Computed values

orthorhombic ordered Sc0.75Ga0.25N (space group Cmmm, no. 65), -0.5% (010) biaxial strain by PET-OMAD-S (machine-learned potential) (remark: without LO-TO splitting) -> maximum zone-center phonon frequency (no LO-TO splitting) 679 cm⁻¹
GaAuBi2 (space group R3m), at 6 GPa by AM05 -> mean density of states in a window of roughly ±0.2 eV centred on E_F 0.398 states/eV per atom, ⟨v_F⟩ 7.469 10⁵ m/s
Ti4MoCu3 (space group P4/mmm), on the lattice of Ti4MoRu3 by BEEF-vdW -> mean density of states in a window of roughly ±0.2 eV centred on E_F 0.989 states/eV per atom, DOS spin polarization near E_F 0.59 %, maximum site-projected spin moment 0.629 μB
Ti3Ru (space group Cmcm) by BEEF-vdW -> average volume per atom 15.7 Å^3/atom
tetragonal beryllium telluride (BeTe) (space group P42/mnm, no. 136) by DFT-LDA -> Voigt–Reuss–Hill shear modulus 22.22 GPa, E_Hill 59.19 GPa, relative energy vs. the sphalerite-type polymorph 78.98 meV atom⁻¹, Hill-averaged Poisson ratio 0.332, longitudinal acoustic velocity (polycrystalline average) 4.191 km/s
Mg4CuGa (space group I422), -1.5% biaxial strain in the (100) plane by r²SCAN+SOC -> mean density of states in a window of roughly ±0.2 eV centred on E_F 0.357 states/eV per atom, average in-plane normal stress (+ tensile, − compressive) -0.879 GPa
La6InAgZn4 (space group I4/mmm), -1.2% uniaxial strain along [001] by r2SCAN meta-GGA -> average Poisson strain 0.473 %
MgZnLa4N4 (space group Cmmm) by HSE06 hybrid DFT (remark: doubtful: the cell and its end members may not have kept one structure) -> mixing energy relative to MgLa2N2 and ZnLa2N2 in the I4/mmm structure 7.679 meV atom⁻¹